{"formula": "a-ZrSiO4", "case": "one H2O molecule", "xc": "transition-state theory on rev-vdW-DF2 on r2SCAN+rVV10 geometries", "remark": "not checked against measurements; a learned potential made the glass; for the intact gas, which may also react with the glass; uncertain by an order of magnitude or more; a real film may be far more permeable; in some cells one of the path's saddles is unconfirmed, so the barrier may be too low, or a lower path may be missing", "log10 of the permeability in mol/(m s Pa) (dilute gas, 200 °C, median over 5 cells)": -23.1, "log10 of the permeability in mol/(m s Pa) (dilute gas, 400 °C, median over 5 cells)": -20.9, "log10 of the permeability in mol/(m s Pa) (dilute gas, 900 °C, median over 5 cells)": -18.6}
{"formula": "splitting of the germanium model compound GeH(GeH3)2-GeH3 at the Ge-Ge bond by the NH2O⁻ anion in water", "case": "direct mechanism with no adduct intermediate, 3 additional explicit waters, etchant concentration 1 mol/L", "xc": "r2SCAN-D4/SMD//B3LYP-D4", "remark": "this method missed its lab check", "Gibbs energy of the reactant complex relative to the separated reactants (25 °C) [kJ/mol]": 24.7, "Gibbs energy of the intermediate relative to the separated reactants (with the bond broken and a new group on the center, 25 °C) [kJ/mol]": 85.6, "Gibbs energy of the second transition state relative to the separated reactants (H transfer, 25 °C) [kJ/mol]": 118.2, "Gibbs energy of the product complex relative to the separated reactants (25 °C) [kJ/mol]": 49.3}
{"formula": "wurtzite zinc oxide", "case": "Bi replacing Zn, total magnetic moment 1 μB for q = +2 and 0 μB for q = +1", "xc": "DFT (r2SCAN)", "remark": "one charge would lose its carrier to a band", "mass-weighted displacement ΔQ between the charge states (+2/+1) [amu^½ Å]": 1.52, "largest displacement of an atom between the charge states (+2/+1) [Å]": 0.14}
{"formula": "fluorinated (001)-oriented m-HfO2 slab with 7.6 bridge-bonded F atoms per nm²", "case": "C atom (bonded to 2 H, C and S) of intact adsorbed EtSH, at a coverage of 0.95/nm²", "xc": "HSE06 ΔSCF on r2SCAN+rVV10 geometries", "remark": "its lab check passed, but had no case like this; one of several forms of this termination; the surface is metastable, as it has a lower form", "core-level C 1s binding energy (from the vacuum level of the adsorbate-free surface, calibrated to one measured line) [eV]": 291.27}